Computed values

Compound	Symmetry	Method	Result
monoclinic Li₂In₂GeSe₆	Cc	r²SCAN+rVV10	electrons per atom (filled shells, Se 4p) 4.6; band centre from the valence band top (filled shells, Se 4p) -1.85 eV
Hf4Bi2SbAs	P-3m1	r2SCAN	electrons per atom (filled shells, As 4p) 3.7; band centre from the Fermi level (filled shells, As 4p) -4.46 eV
cubic GdYbCd₂	Fm3̄m	r2SCAN	electrons per atom (filled shells, Gd 5d) 2.5; band centre from the Fermi level (filled shells, Gd 5d) -1.63 eV; electrons per atom (filled shells, Gd 4f) 7.0; band centre from the Fermi level (filled shells, Gd 4f) -5.95 eV; electrons per atom (filled shells, Yb 5d) 2.2; band centre from the Fermi level (filled shells, Yb 5d) -2.18 eV
K2MoO3(SeO3)	P21/c	r2SCAN	electrons per atom (filled shells, K 3p) 6.0; band centre from the valence band top (filled shells, K 3p) -11.31 eV; electrons per atom (filled shells, Mo 4d) 3.4; band centre from the valence band top (filled shells, Mo 4d) -3.78 eV; electrons per atom (filled shells, Se 4p) 2.1; band centre from the valence band top (filled shells, Se 4p) -4.37 eV
BiCuP2Se6	R-3	r²SCAN+rVV10	electrons per atom (filled shells, Bi 6s) 2.0; band centre from the valence band top (filled shells, Bi 6s) -10.44 eV; electrons per atom (filled shells, Bi 6p) 2.3; electrons per atom (filled shells, Cu 3d) 9.8; band centre from the valence band top (filled shells, Cu 3d) -1.58 eV; electrons per atom (filled shells, P 3p) 3.0
monoclinic C₇H₁₂N₄O₅	P2₁	r²SCAN+rVV10	electrons per atom (filled shells, N 2p) 3.2; band centre from the valence band top (filled shells, N 2p) -4.89 eV
monoclinic K₂(SH)I	P2₁/m	r²SCAN+rVV10	electrons per atom (filled shells, I 5p) 5.7; band centre from the valence band top (filled shells, I 5p) -1.00 eV
BaLa2ZnO5	I4/mcm	r2SCAN	electrons per atom (filled shells, Zn 3d) 9.9; band centre from the valence band top (filled shells, Zn 3d) -4.89 eV; electrons per atom (filled shells, O 2p) 5.0; band centre from the valence band top (filled shells, O 2p) -1.66 eV
orthorhombic ScZr	Pmmn	r2SCAN	electrons per atom (filled shells, Sc 3d) 1.8; band centre from the Fermi level (filled shells, Sc 3d) -0.93 eV; electrons per atom (filled shells, Zr 4d) 3.2; band centre from the Fermi level (filled shells, Zr 4d) -1.16 eV
hexagonal barium bromide	P6̄2m	r²SCAN+rVV10	electrons per atom (filled shells, Ba 5p) 6.0; band centre from the valence band top (filled shells, Ba 5p) -11.21 eV; electrons per atom (filled shells, Br 4p) 5.8; band centre from the valence band top (filled shells, Br 4p) -1.15 eV
CaAl2Se2S2	Cccm	r2SCAN	electrons per atom (filled shells, Al 3p) 1.6; electrons per atom (filled shells, Se 4p) 4.8; band centre from the valence band top (filled shells, Se 4p) -1.81 eV; electrons per atom (filled shells, S 3p) 4.9; band centre from the valence band top (filled shells, S 3p) -2.14 eV
C8H6BrIN2O3	P-1	r²SCAN+rVV10	electrons per atom (filled shells, N 2p) 2.8; band centre from the valence band top (filled shells, N 2p) -6.75 eV; electrons per atom (filled shells, I 5p) 4.8; band centre from the valence band top (filled shells, I 5p) -1.55 eV; electrons per atom (filled shells, Br 4p) 4.9; band centre from the valence band top (filled shells, Br 4p) -2.23 eV
Ba3GaO5	I4/mcm	r2SCAN	electrons per atom (filled shells, O 2p) 5.2; band centre from the Fermi level (filled shells, O 2p) -1.24 eV
monoclinic Ge₃AsTe₆	P2₁/m	r²SCAN+rVV10	electrons per atom (filled shells, Ge 4s) 1.8; band centre from the Fermi level (filled shells, Ge 4s) -7.76 eV; electrons per atom (filled shells, Ge 4p) 2.3; band centre from the Fermi level (filled shells, Ge 4p) -4.08 eV; electrons per atom (filled shells, As 4s) 1.9; band centre from the Fermi level (filled shells, As 4s) -10.96 eV
monoclinic NiCuAs₆	C2/m	r2SCAN	electrons per atom (filled shells, Ni 3d) 8.8; band centre from the Fermi level (filled shells, Ni 3d) -2.69 eV; electrons per atom (filled shells, Cu 3d) 9.6; band centre from the Fermi level (filled shells, Cu 3d) -3.70 eV; electrons per atom (filled shells, As 4s) 1.8; band centre from the Fermi level (filled shells, As 4s) -11.16 eV
trigonal RaFeAtO₆	P312	r²SCAN+U	electrons per atom (filled shells, Fe 3d) 5.6; band centre from the valence band top (filled shells, Fe 3d) -5.47 eV; electrons per atom (filled shells, At 6p) 1.5; band centre from the valence band top (filled shells, At 6p) -5.52 eV; electrons per atom (filled shells, O 2p) 5.0; band centre from the valence band top (filled shells, O 2p) -2.32 eV
monoclinic Hf₂TiNi₂Pd₂As₄	Pm	r2SCAN	electrons per atom (filled shells, Hf 5d) 3.1; band centre from the Fermi level (filled shells, Hf 5d) -3.30 eV; electrons per atom (filled shells, Ti 3d) 2.9; band centre from the Fermi level (filled shells, Ti 3d) -2.23 eV; electrons per atom (filled shells, Ni 3d) 8.9; band centre from the Fermi level (filled shells, Ni 3d) -2.27 eV
HgC10N2H8Br2	Cmmm	r²SCAN+rVV10	electrons per atom (filled shells, N 2p) 3.6; band centre from the valence band top (filled shells, N 2p) -5.22 eV; electrons per atom (filled shells, H 1s) 0.7; band centre from the valence band top (filled shells, H 1s) -6.37 eV; electrons per atom (filled shells, Hg 5d) 9.9; band centre from the valence band top (filled shells, Hg 5d) -5.47 eV
Ta4NbIn	C2/m	r2SCAN	electrons per atom (filled shells, Ta 5d) 3.9; band centre from the Fermi level (filled shells, Ta 5d) -2.07 eV; electrons per atom (filled shells, Nb 4d) 4.4; band centre from the Fermi level (filled shells, Nb 4d) -1.92 eV; electrons per atom (filled shells, In 5s) 1.1; band centre from the Fermi level (filled shells, In 5s) -6.78 eV
orthorhombic Ti₃Ir₂CuGaAl₂	Amm2	r2SCAN	electrons per atom (filled shells, Ga 4s) 1.2; band centre from the Fermi level (filled shells, Ga 4s) -7.38 eV; electrons per atom (filled shells, Ga 4p) 2.6; band centre from the Fermi level (filled shells, Ga 4p) -3.68 eV; electrons per atom (filled shells, Al 3p) 2.5; band centre from the Fermi level (filled shells, Al 3p) -3.69 eV
cubic LaRuGa₃	Pm3̄m	r2SCAN	electrons per atom (filled shells, La 5d) 2.3; band centre from the Fermi level (filled shells, La 5d) -2.63 eV; electrons per atom (filled shells, La 4f) 0.2; band centre from the Fermi level (filled shells, La 4f) -1.83 eV; electrons per atom (filled shells, Ru 4d) 7.5; band centre from the Fermi level (filled shells, Ru 4d) -3.34 eV
tetragonal Sc₄VRu₅	P4/mmm	r2SCAN	electrons per atom (filled shells, Sc 3d) 1.8; band centre from the Fermi level (filled shells, Sc 3d) -1.90 eV; electrons per atom (filled shells, V 3d) 3.7; band centre from the Fermi level (filled shells, V 3d) -2.48 eV; electrons per atom (filled shells, Ru 4d) 7.5; band centre from the Fermi level (filled shells, Ru 4d) -2.01 eV
TlVAsI6	P312	r²SCAN+U+rVV10	electrons per atom (filled shells, Tl 6s) 2.0; band centre from the valence band top (filled shells, Tl 6s) -4.43 eV; electrons per atom (filled shells, Tl 6p) 1.0; electrons per atom (filled shells, V 3d) 3.7; band centre from the valence band top (filled shells, V 3d) -0.83 eV; electrons per atom (filled shells, As 4s) 2.0
FrReO4	I41/a	r2SCAN	electrons per atom (filled shells, Re 5d) 3.9; band centre from the valence band top (filled shells, Re 5d) -3.65 eV; electrons per atom (filled shells, O 2p) 4.7; band centre from the valence band top (filled shells, O 2p) -1.47 eV
monoclinic Y₃PtSi₃	C2/m	r2SCAN	electrons per atom (filled shells, Y 4d) 2.1; band centre from the Fermi level (filled shells, Y 4d) -2.31 eV; electrons per atom (filled shells, Pt 5d) 8.9; band centre from the Fermi level (filled shells, Pt 5d) -4.02 eV; electrons per atom (filled shells, Si 3p) 3.0; band centre from the Fermi level (filled shells, Si 3p) -3.05 eV
orthorhombic Ca₃Ir₂In₃	Pnma	r2SCAN	electrons per atom (filled shells, Ir 5d) 8.4; band centre from the Fermi level (filled shells, Ir 5d) -2.18 eV; electrons per atom (filled shells, In 5s) 1.4; band centre from the Fermi level (filled shells, In 5s) -5.75 eV; electrons per atom (filled shells, In 5p) 2.5; band centre from the Fermi level (filled shells, In 5p) -2.43 eV
CaLaGa3	Cmcm	r2SCAN	electrons per atom (filled shells, Ga 4p) 2.5; band centre from the Fermi level (filled shells, Ga 4p) -1.97 eV
Ca3NbAs3O	Pnma	r2SCAN	electrons per atom (filled shells, O 2p) 5.0; band centre from the valence band top (filled shells, O 2p) -4.75 eV
LaCo4B4	P42/n	r2SCAN	electrons per atom (filled shells, La 5d) 2.2; band centre from the Fermi level (filled shells, La 5d) -3.91 eV; electrons per atom (filled shells, La 4f) 0.2; band centre from the Fermi level (filled shells, La 4f) -2.58 eV; electrons per atom (filled shells, Co 3d) 7.8; band centre from the Fermi level (filled shells, Co 3d) -2.36 eV
monoclinic Sr₃Pt₄Ga₂	C2/m	r2SCAN	electrons per atom (filled shells, Pt 5d) 9.3; band centre from the Fermi level (filled shells, Pt 5d) -3.01 eV; electrons per atom (filled shells, Ga 4s) 1.4; band centre from the Fermi level (filled shells, Ga 4s) -6.49 eV; electrons per atom (filled shells, Ga 4p) 2.2; band centre from the Fermi level (filled shells, Ga 4p) -3.26 eV
tetragonal FePt₆Au	P4/mmm	r2SCAN	electrons per atom (filled shells, Fe 3d) 6.4; band centre from the Fermi level (filled shells, Fe 3d) -4.14 eV; electrons per atom (filled shells, Pt 5d) 9.0; band centre from the Fermi level (filled shells, Pt 5d) -3.38 eV; electrons per atom (filled shells, Au 5d) 9.6; band centre from the Fermi level (filled shells, Au 5d) -4.46 eV
LaRh4Ir2	I4/mmm	r2SCAN	electrons per atom (filled shells, La 5d) 2.2; band centre from the Fermi level (filled shells, La 5d) -3.04 eV; electrons per atom (filled shells, La 4f) 0.3; band centre from the Fermi level (filled shells, La 4f) -2.02 eV; electrons per atom (filled shells, Rh 4d) 8.2; band centre from the Fermi level (filled shells, Rh 4d) -2.66 eV